DFT results

monoclinic HfO₂ [P2₁/c, No. 14], point defect Moᵢ, charge +1, spin 1/2, about C1 symmetry, nucleus: O with 3 Hf at 2.03 to 2.12 Å, 2.93 Å from the atom with the most spin
functional: r2SCAN on HSE06 geometries
remark: in a test radical the isotropic part was over 25% off the all-electron value
¹⁷O A_iso: -19.5 MHz
A_dip(¹⁷O) (A∥ = A_iso + 2A_dip): -3.88 MHz

alpha-quartz SiO2 [P3221], Al on Si's site next to C on Si's site, charge +1, spin 1, about C1 symmetry, nucleus: O with 1 Si at 1.68 Å and 1 Al at 1.81 Å, 4.07 Å from the atom with the most spin
functional: HSE06
¹⁷O A_iso: -22.1 MHz
A_dip(¹⁷O) (A∥ = A_iso + 2A_dip): -54.8 MHz
e²qQ/h for ¹⁷O: -11.5 MHz
η_EFG: 0.68
integrated spin magnetization in the atom's Voronoi volume: 0.711 electrons
s-orbital spin population in the atom's PAW sphere: 0.011 electrons